First-principles data

Calculations on C11b MoSi$_2$ with S substituted on Si sites at the (114)[1$\bar{1}$0] symmetric tilt grain boundary (one impurity atom per 0.81 nm²) with r²SCAN (remark: not checked against measurements; the fracture surfaces are metastable; the host has moments that may be an artifact) yield a free-surface segregation energy from a substitutional site in bulk MoSi2 (negative if bound) (solute at its most stable site on either fracture surface) of -3.17 eV. Calculations on the Ga$_\text{Sn}$–Sb$_\text{Sn}$ center in cassiterite (SnO$_2$) (spin-1/2 center with charge +1, near-Cs symmetry) with HSE06 yield a net spin on all the Ga atoms of -0.01 electrons, a net spin on all the O atoms of 1.02 electrons, a net spin on all the Sb atoms of 0.00 electrons and a net spin on all the Sn atoms of -0.01 electrons. With harmonic transition-state theory on RPBE//rev-vdW-DF2, we obtain for the reaction Mo(C6H6)2* + O* → Mo(C6H6)* + cyclo[CH(O)CHCHCHCHCH]* on Mo(110) precovered with 4.6 O per nm² (1.75 nm² surface supercell) (remark: the path may rise further; only an estimate, as no saddle converged; may be too fast, as any rise to the separated fragments isn't counted) a log10 of the forward rate constant in s⁻¹ (200 °C, per site at unit coverages) of -2.2, a log10 of the forward rate constant in s⁻¹ (300 °C, per site at unit coverages) of 0.3 and a log10 of the forward rate constant in s⁻¹ (400 °C, per site at unit coverages) of 2.0. Calculations on polar o-ZrO$_2$ co-doped on the cation sublattice with Al (6.25%) and Ta (6.25%) ((001) film, -2% biaxial strain, one Zr$_{28}$Al$_2$Ta$_2$O$_{64}$ SQS, lowest-barrier unconstrained switching path found, 32 f.u.) with PBEsol (remark: not checked against measurements) yield a switching barrier of 25.8 meV per formula unit. Calculations on Au replacing one Si atom near the interface of the SiO$_2$/Si(001) stack after H addition (d$_{int}$ = 3.6 Å (in Si, from interface #1)) with TASK (remark: one site in one model; one charge is only metastable; not checked against measurements) yield a transition level above valence band of Si (+1/0) of -0.34 eV and a transition level above valence band of Si (-1/-2) of 1.24 eV. Calculations on a Ga atom (bonded to 4 O; 3.30 Å from the defect) at an O vacancy holding one H (charge -1; as H on metal; the missing O was bonded to 2 In and 2 Zn; nearest metals In at 1.7 Å, In at 2.1 Å, Zn at 2.3 Å, Zn at 2.3 Å and In at 3.2 Å) in amorphous In-Ga-Zn-O (In:Ga:Zn = 4:2:3) with r²SCAN (remark: not checked against measurements; a learned potential made the glass; metals trap two of the electrons, and in HSE06 such forms are almost never as stable as charge +1; without the cell's charged background, about 0.2 eV higher per unit of positive charge; with the core hole its sign may differ) yield an initial-state Ga 1s binding-energy shift (relative to its element's mean in the defect-free film) of -0.03 eV and an initial-state Ga 1s binding-energy shift (relative to the same atom without the defect) of -0.13 eV. Calculations on a loss peak (mostly the scissor of NH2 bonded to two Ru) in the infrared difference spectrum (after less before, reacting groups only, field normal to the surface, 20 cm-1 line width) of the step NH2* → NH* + H* (earlier: NH2 is adsorbed alone) on uncovered (0001) face of ruthenium (1.0 nm² supercell) with r²SCAN+rVV10 (remark: not checked against measurements; the product may have lower forms) yield an infrared intensity lost (per cell, as that of one line of the same height) of 30 km/mol. With optB88-vdW//rev-vdW-DF2, we obtain for CHC adsorbed on Ni-terminated δ-Ni2Si(100) (axes b < a < c) precovered with 15.3 Si per nm² (1.05 nm² cell) (remark: the same calculation in rev-vdW-DF2 missed its lab check on clean surfaces) a formation energy (against CH4(g) and H2(g)) of 2.86 eV and a change in adsorption energy from the clean surface (positive if weaker) of -0.38 eV. Calculations on Ag at the coherent interface of Ir(111) with Ru(0001) (one solute atom per 0.77 nm², matched at 1:1 surface cells, rotated by 0°, Ru strained by 0.5% and 0.5%) with PBEsol (remark: the same calculation in r2SCAN missed its lab check; an idealized interface, with no sites tried inside the Ru; the conductor would break within itself first) yield a Rice-Wang change in the work of separation per solute atom (negative if embrittling) (solute on the Ru fracture surface) of -1.25 eV. With r²SCAN, we obtain for interstitial H near the interface of Al2O3 on In-terminated InP(001) (0.7 Å into the amorphous Al2O3 from interface 2, the lower cation-terminated (001) face of InP against Al2O3, bonded to 1 O at charge +1, bonded to 1 In at charge -1, Fermi level at the VBM of InP, against H2 molecules) (remark: one site in one model; not checked against measurements) a formation energy (charge -1) of 1.59 eV. Calculations on Ta on Mg's site in MgAl2O4 spinel (Fd-3m) with r²SCAN with HSE06 band edges (remark: spin-orbit coupling matters here, and is left out; less sure for a partly filled d or f shell; an unsure finite-size correction; the host's gap may be too narrow) yield a transition level above valence band (+3/+2) of 3.80 eV and a transition level below conduction band (+3/+2) of 3.39 eV. Calculations on an ordered monolayer of the carboxylic acid C13H26O2 (R-COOH → RCOO* + ½ H2, R = dodecyl) on bare β-Mo2N(001) with r²SCAN+rVV10 on rev-vdW-DF2 geometries (remark: this kind of calculation missed its lab check; r2SCAN+rVV10's magnetism here may be an artefact) yield a packing density with the lowest energy per molecule (out of 3.69 and 5.54) of 5.54 molecules/nm².